Within r2SCAN meta-GGA, interstitial O in amorphous InGaZnO4 (cooled at 3 K/ps) (charge -1, with O bonded to Zn at 2.01 Å, Ga at 2.01 Å, In at 2.28 Å) (remark: a learned potential made the glass) is found to have a net Bader charge of that oxygen atom of -0.88 e.